{"compound": "S₂Te", "space_group": "P2₁2₁2₁", "method": "r²SCAN", "remark": "doubtful: it includes the strain energy of another functional's geometry", "E_form [eV per atom]": 0.11}
{"compound": "Ag₉NiTa₂", "space_group": "P4/mmm", "system": "on the lattice of Ta2Pt9Ni", "method": "SevenNet-0 (machine-learned potential)", "G_VRH [GPa]": 36.44, "VRH-averaged elastic modulus E [GPa]": 103.4, "single-crystal elastic constant C11 [GPa]": 238.1, "single-crystal elastic constant C12 [GPa]": 204.6, "single-crystal elastic constant C13 [GPa]": 197.3, "single-crystal elastic constant C33 [GPa]": 234.2}
{"compound": "AgCdCsSe₂", "space_group": "I4̄m2", "method": "BLYP", "E_form [eV per atom]": -0.84}
{"compound": "C₂H₄N₂Te₂", "space_group": "P2₁/c", "method": "r2SCAN+D3(BJ)", "electron effective mass m* [m0]": 1.05}
{"compound": "C₃Cl₃N₃", "space_group": "C2/c", "system": "at 2 GPa", "method": "DFT-LDA", "electron effective mass m* [m0]": 2.06}
{"compound": "Li₂S₆SiTl₂", "space_group": "Cc", "method": "r2SCANh", "theoretical direct gap Eg,dir [eV]": 2.342}
{"compound": "C6H4S4", "space_group": "P21/c", "system": "at 3 GPa", "method": "r2SCAN+D3(BJ)", "remark": "without LO-TO splitting", "ω_max(Γ) [cm^-1]": 3248}
{"compound": "Cu₂GeS₃", "space_group": "Imm2", "method": "r2SCAN-L", "electronic density of states near the Fermi level (within about 0.2 eV) [states/eV per atom]": 0.078}
{"compound": "Cd₂K₂SSeTe", "space_group": "Cm", "system": "-1.5% biaxial strain in the (001) plane", "method": "GGA-PBEsol", "electron effective mass m* [m0]": 0.19}
{"compound": "Na₂PS₂ScSe₂", "space_group": "P2/m", "method": "GGA-PBEsol", "directional harmonic mean hole mass ⟨1/mh*⟩⁻¹ [m0]": 0.321}
{"compound": "Ag₃Bi₂Pr", "space_group": "P3̄m1", "method": "PBEsol+SOC", "electronic density of states near the Fermi level (within about 0.2 eV) [states/eV per atom]": 1.430, "largest on-site spin moment [μ_B]": 2.026, "maximum on-site orbital magnetic moment (absolute value) [μ_B]": 2.495}
{"compound": "Au5BiS4", "space_group": "P-1", "method": "OFR2", "electronic density of states near the Fermi level (within about 0.2 eV) [states/eV per atom]": 0.039}